PBEsol+DMFT run on Ba3MnNb2O9 (P-3m1), neutral vacancy on the O sublattice (next to 2 Nb), cell size N_atoms = 30 finished: largest local d moment surviving at long times in the paramagnet = 4.801 Bohr magnetons, largest instantaneous d-shell magnetic moment = 4.822 Bohr magnetons
PBEsol+DMFT run on Al2Pd (Fm-3m), Al-site Fe, on 1 of 16 sublattice sites finished: largest local d moment surviving at long times in the paramagnet = 2.503 Bohr magnetons, largest instantaneous d-shell magnetic moment = 2.732 Bohr magnetons
PBEsol+DMFT run on COTi2, film with its surfaces parallel to the (110) planes, ~8 Å thick finished: largest local d moment surviving at long times in the paramagnet = 0.152 Bohr magnetons, largest instantaneous d-shell magnetic moment = 1.546 Bohr magnetons, ratio of the quasiparticle effective mass to the band mass = 1.217
PBEsol+DMFT run on Ag2Al2Co (R3m), Co-site Cu, on 1 of 7 sublattice sites finished: largest local d moment surviving at long times in the paramagnet = 0.602 Bohr magnetons, largest instantaneous d-shell magnetic moment = 1.502 Bohr magnetons
PBEsol+DMFT run on Ca2InNi4Sb3 (P-4m2) finished: largest local d moment surviving at long times in the paramagnet = 0.090 Bohr magnetons, largest instantaneous d-shell magnetic moment = 0.946 Bohr magnetons
PBEsol+DMFT run on Ga4Mn (R-3m), Mn-site Cr, on 1 of 6 sublattice sites finished: largest local d moment surviving at long times in the paramagnet = 0.609 Bohr magnetons, largest instantaneous d-shell magnetic moment = 1.976 Bohr magnetons
PBEsol+DMFT run on Zn2SiO4 (I-42d), Mn substituting for Zn, 1 in 12 finished: largest local d moment surviving at long times in the paramagnet = 4.848 Bohr magnetons, largest instantaneous d-shell magnetic moment = 4.863 Bohr magnetons
PBEsol+DMFT run on GeLaORh(100) (P4/nmm), film thickness 10.3 Å finished: largest local d moment surviving at long times in the paramagnet = 0.049 Bohr magnetons, largest instantaneous d-shell magnetic moment = 1.198 Bohr magnetons, ratio of the quasiparticle effective mass to the band mass = 1.048
PBEsol+DMFT run on Co3MoNi4(100) (I4/mmm), film thickness 3.5 Å finished: largest local d moment surviving at long times in the paramagnet = 1.684 Bohr magnetons, largest instantaneous d-shell magnetic moment = 1.885 Bohr magnetons
PBEsol+DMFT run on NbO (Pm-3m), Nb-site Ag, on 1 of 12 sublattice sites finished: largest local d moment surviving at long times in the paramagnet = 0.140 Bohr magnetons, largest instantaneous d-shell magnetic moment = 1.588 Bohr magnetons
PBEsol+DMFT run on Mn4NbP2(100) (P42/mnm), film thickness 6.7 Å finished: largest local d moment surviving at long times in the paramagnet = 3.359 Bohr magnetons, largest instantaneous d-shell magnetic moment = 3.560 Bohr magnetons
PBEsol+DMFT run on 2H-NbSe2 (P63/mmc), Se-site O, on 1 of 16 sublattice sites finished: largest local d moment surviving at long times in the paramagnet = 0.306 Bohr magnetons, largest instantaneous d-shell magnetic moment = 1.712 Bohr magnetons
PBEsol+DMFT run on A15 Cr3Rh (Pm-3n), Cr-site Sc, on 1 of 24 sublattice sites finished: largest local d moment surviving at long times in the paramagnet = 0.695 Bohr magnetons, largest instantaneous d-shell magnetic moment = 2.164 Bohr magnetons
PBEsol+DMFT run on Sc2Mn2CSi2 (I4/mmm), neutral Sc interstitial, 35-atom cell finished: largest local d moment surviving at long times in the paramagnet = 0.585 Bohr magnetons, largest instantaneous d-shell magnetic moment = 1.959 Bohr magnetons
PBEsol+DMFT run on CrMnO4 (Cmcm), Cr-site Sc, on 1 of 6 sublattice sites (remark: not the ground state) finished: largest local d moment surviving at long times in the paramagnet = 4.482 Bohr magnetons, largest instantaneous d-shell magnetic moment = 4.545 Bohr magnetons
PBEsol+DMFT run on Cr4SbSe8 (R-3m), Te substituting for Se (3-fold site), 1 in 16 finished: largest local d moment surviving at long times in the paramagnet = 3.410 Bohr magnetons, largest instantaneous d-shell magnetic moment = 3.622 Bohr magnetons
PBEsol+DMFT run on Cu2Ti (Fd-3m) finished: largest local d moment surviving at long times in the paramagnet = 0.956 Bohr magnetons, largest instantaneous d-shell magnetic moment = 1.857 Bohr magnetons
PBEsol+DMFT run on Sc3MnNi6Cu6 (R3) finished: largest local d moment surviving at long times in the paramagnet = 3.533 Bohr magnetons, largest instantaneous d-shell magnetic moment = 3.687 Bohr magnetons
PBEsol+DMFT run on L12 Fe3Ga (Pm-3m), Ag substituting for Ga, 1 in 8 finished: largest local d moment surviving at long times in the paramagnet = 1.851 Bohr magnetons, largest instantaneous d-shell magnetic moment = 2.370 Bohr magnetons
PBEsol+DMFT run on Ca2CoNaN (P4/mmm) finished: largest local d moment surviving at long times in the paramagnet = 0.284 Bohr magnetons, largest instantaneous d-shell magnetic moment = 1.410 Bohr magnetons, ratio of the quasiparticle effective mass to the band mass = 1.310
PBEsol+DMFT run on CoSI (C2/m), sheet, 1 layer finished: largest local d moment surviving at long times in the paramagnet = 0.019 Bohr magnetons, largest instantaneous d-shell magnetic moment = 1.321 Bohr magnetons
PBEsol+DMFT run on Ni4Pd3 (R3m) finished: largest local d moment surviving at long times in the paramagnet = 0.687 Bohr magnetons, largest instantaneous d-shell magnetic moment = 1.069 Bohr magnetons
PBEsol+DMFT run on Cr3NPt (Pm-3m) (remark: not the ground state) finished: largest local d moment surviving at long times in the paramagnet = 0.804 Bohr magnetons, largest instantaneous d-shell magnetic moment = 2.199 Bohr magnetons
PBEsol+DMFT run on Sc4Cr2MnReC2Si4 (P1) finished: largest local d moment surviving at long times in the paramagnet = 0.652 Bohr magnetons, largest instantaneous d-shell magnetic moment = 2.008 Bohr magnetons, ratio of the quasiparticle effective mass to the band mass = 1.329
PBEsol+DMFT run on Fe2NbTe3 (P21/m), two-dimensional (2D) nanosheet, 2-layer finished: largest local d moment surviving at long times in the paramagnet = 2.354 Bohr magnetons, largest instantaneous d-shell magnetic moment = 2.621 Bohr magnetons
PBEsol+DMFT run on TaMoRh3Co3 (P-6m2) finished: largest local d moment surviving at long times in the paramagnet = 0.394 Bohr magnetons, largest instantaneous d-shell magnetic moment = 1.800 Bohr magnetons
PBEsol+DMFT run on GeHfV (P4/nmm) finished: largest local d moment surviving at long times in the paramagnet = 0.148 Bohr magnetons, largest instantaneous d-shell magnetic moment = 1.851 Bohr magnetons, ratio of the quasiparticle effective mass to the band mass = 1.213
PBEsol+DMFT run on Co4Fe5(100) (I4/mmm), film thickness 8.4 Å finished: largest local d moment surviving at long times in the paramagnet = 2.711 Bohr magnetons, largest instantaneous d-shell magnetic moment = 2.879 Bohr magnetons
PBEsol+DMFT run on orthorhombic O5V2 (Pmmn) finished: largest local d moment surviving at long times in the paramagnet = 0.054 Bohr magnetons, largest instantaneous d-shell magnetic moment = 1.463 Bohr magnetons
PBEsol+DMFT run on Al5NbNi2 (I4/mmm) finished: largest local d moment surviving at long times in the paramagnet = 0.077 Bohr magnetons, largest instantaneous d-shell magnetic moment = 1.692 Bohr magnetons, ratio of the quasiparticle effective mass to the band mass = 1.085
PBEsol+DMFT run on Ga3Hf3Sb3Ti7 (P-62m), Sb-site Ge, on 1 of 6 sublattice sites finished: largest local d moment surviving at long times in the paramagnet = 0.204 Bohr magnetons, largest instantaneous d-shell magnetic moment = 1.657 Bohr magnetons
PBEsol+DMFT run on O4Pb3 (Pbam), Pb-site Fe (site 2 of 2), on 1 of 12 sublattice sites finished: largest local d moment surviving at long times in the paramagnet = 3.820 Bohr magnetons, largest instantaneous d-shell magnetic moment = 3.852 Bohr magnetons